DFT results

HSE06 with spin-orbit coupling predicts that Bi2La2PdPt (space group P3m1) has a decrease in the HSE06 bandgap on including SOC of 0.00 eV.
HSE06 with spin-orbit coupling predicts that CuSi2P3 (space group Cmc21) has a decrease in the HSE06 bandgap on including SOC of 0.00 eV.
HSE06 with spin-orbit coupling gives AuNaTe (space group P6_3/mmc) a decrease in the HSE06 bandgap on including SOC of 0.00 eV.
HSE06 with spin-orbit coupling gives TlBiTe2 (space group R-3m) a decrease in the HSE06 bandgap on including SOC of 0.67 eV.
HSE06 with spin-orbit coupling gives BiK2Pb2Sb (space group P3m1) a decrease in the HSE06 bandgap on including SOC of 0.52 eV.
HSE06 with spin-orbit coupling gives Bi2SnTe4 (space group R-3m) a decrease in the HSE06 bandgap on including SOC of 0.83 eV.
HSE06 with spin-orbit coupling predicts that BaNiP2Si (space group I-4m2) has a decrease in the HSE06 bandgap on including SOC of 0.00 eV.